DFT results

When gaseous SnH3(OiPr) is calculated with PBE0-D3(BJ), the shortest centre–ligand Sn–H bond length is 1.701 Å, the longest Sn-H bond length, centre to ligand is 1.712 Å, the r(Sn-O) between the central atom and the ligand is 1.970 Å, the central Sn atomic charge from intrinsic atomic orbitals is 0.93 e and the Q_Bader of the central Sn is 1.67 e.